{"compound": "monoclinic P2TeS8", "space_group": "No. 12", "method": "rVV10", "remark": "doubtful: it relaxed to a cell whose proportions differ from the given one's by over 8%", "directional harmonic mean hole mass ⟨1/mh*⟩⁻¹ [m_e]": 1.723}
{"compound": "monoclinic C4H9N5", "space_group": "No. 15", "system": "-0.5% biaxial strain parallel to (001)", "method": "DFT-r2SCAN", "remark": "doubtful", "directional harmonic mean hole mass ⟨1/mh*⟩⁻¹ [m_e]": 4.096}
{"compound": "triclinic Li2InAlSSe3", "space_group": "No. 1", "method": "DFT-PBEsol", "directional harmonic mean hole mass ⟨1/mh*⟩⁻¹ [m_e]": 0.600, "median photon energy of the optical transitions [eV]": 5.632}
{"compound": "Cd5Hg2S7", "space_group": "R3m", "method": "DFT-r2SCAN", "directional harmonic mean hole mass ⟨1/mh*⟩⁻¹ [m_e]": 0.283}
{"compound": "y-Y2Si2O7", "system": "+2.25% shear, axes [001] and [010]", "method": "DFT-PBEsol", "directional harmonic mean hole mass ⟨1/mh*⟩⁻¹ [m_e]": 4.268, "elastic strain energy [meV/atom]": 1.599, "shear component of the stress tensor [GPa]": 1.782}
{"compound": "C4H24F12N12Zr2", "space_group": "P-1", "method": "DFT-PBEsol", "remark": "doubtful", "directional harmonic mean hole mass ⟨1/mh*⟩⁻¹ [m_e]": 6.261}
{"compound": "Ag2Mo2O7", "space_group": "P-1", "system": "-2% biaxial strain in the (100) plane", "method": "r2SCAN+rVV10", "remark": "doubtful", "directional harmonic mean hole mass ⟨1/mh*⟩⁻¹ [m_e]": 2.146}
{"compound": "rhombohedral LiCa2AgCl6", "space_group": "No. 146", "system": "pressure: 2 GPa", "method": "vdW-DF", "directional harmonic mean hole mass ⟨1/mh*⟩⁻¹ [m_e]": 3.372}
{"compound": "trigonal LaScCu2O4", "space_group": "No. 164", "method": "SCAN", "remark": "doubtful", "directional harmonic mean hole mass ⟨1/mh*⟩⁻¹ [m_e]": 1.360}
{"compound": "orthorhombic Sc2TaVO8", "space_group": "No. 38", "method": "DFT-PBEsol", "remark": "doubtful", "directional harmonic mean hole mass ⟨1/mh*⟩⁻¹ [m_e]": 2.117}
{"compound": "trigonal Mg3Cd3SSe5", "space_group": "No. 156", "method": "DFT-PBEsol", "directional harmonic mean hole mass ⟨1/mh*⟩⁻¹ [m_e]": 0.355}
{"compound": "PbTi2SiO6", "space_group": "Fm-3m", "system": "at 8 GPa", "method": "DFT-PBEsol", "directional harmonic mean hole mass ⟨1/mh*⟩⁻¹ [m_e]": 0.364}
{"compound": "Sc2Si4O11", "space_group": "P-1", "system": "at 1.5 GPa", "method": "DFT (LDA)", "remark": "doubtful", "directional harmonic mean hole mass ⟨1/mh*⟩⁻¹ [m_e]": 5.138}
{"compound": "rhombohedral AlGa3O6", "space_group": "No. 146", "system": "+1% biaxial strain parallel to (0001)", "method": "GLLB-SC", "directional harmonic mean hole mass ⟨1/mh*⟩⁻¹ [m_e]": 1.795}
{"compound": "rhombohedral LiCoC2O6", "space_group": "No. 148", "method": "DFT-PBEsol", "directional harmonic mean hole mass ⟨1/mh*⟩⁻¹ [m_e]": 4.121, "VRH shear modulus G [GPa]": 59.29, "VRH Young's modulus [GPa]": 145.6, "elastic stiffness constant C11 [GPa]": 270.2, "elastic stiffness constant C12 [GPa]": 46.72}
{"compound": "monoclinic AsS2", "space_group": "No. 12", "system": "uniaxial strain ∥ [010]: -1%", "method": "optPBE-vdW", "directional harmonic mean hole mass ⟨1/mh*⟩⁻¹ [m_e]": 0.446, "elastic strain energy [meV/atom]": 0.555, "axial stress under uniaxial loading (tensile positive) [GPa]": -0.706}
{"compound": "Li5PTe", "space_group": "P4/mmm", "method": "WC", "directional harmonic mean hole mass ⟨1/mh*⟩⁻¹ [m_e]": 0.465}
{"compound": "rhombohedral Na2InBiI6", "space_group": "No. 146", "system": "-1% biaxial strain parallel to (0001)", "method": "DFT (LDA)", "directional harmonic mean hole mass ⟨1/mh*⟩⁻¹ [m_e]": 0.466}
{"compound": "rhombohedral Mg3Al2S5Se", "space_group": "No. 146", "method": "DFT-PBEsol", "directional harmonic mean hole mass ⟨1/mh*⟩⁻¹ [m_e]": 1.652}
{"compound": "triclinic IBrCl2", "space_group": "No. 2", "method": "r2SCAN+D3(BJ)", "directional harmonic mean hole mass ⟨1/mh*⟩⁻¹ [m_e]": 2.191, "VRH shear modulus G [GPa]": 5.74, "VRH Young's modulus [GPa]": 14.55, "Poisson's ratio from the Hill-averaged bulk and shear moduli": 0.266}
{"compound": "orthorhombic Cs4Au2PBi", "space_group": "No. 38", "method": "WC", "directional harmonic mean hole mass ⟨1/mh*⟩⁻¹ [m_e]": 0.901}
{"compound": "tetragonal CSe2", "space_group": "No. 136", "system": "pressure: 1 GPa", "method": "optB86b-vdW", "remark": "doubtful", "directional harmonic mean hole mass ⟨1/mh*⟩⁻¹ [m_e]": 0.763}
{"compound": "rhombohedral CdNiC2O6", "space_group": "No. 148", "method": "HISS", "directional harmonic mean hole mass ⟨1/mh*⟩⁻¹ [m_e]": 1.589, "highest spin moment of any atom [μB]": 1.797}
{"compound": "tetragonal Zn2MgSi2O7", "space_group": "No. 113", "method": "DFT-PBEsol", "remark": "doubtful", "directional harmonic mean hole mass ⟨1/mh*⟩⁻¹ [m_e]": 5.004}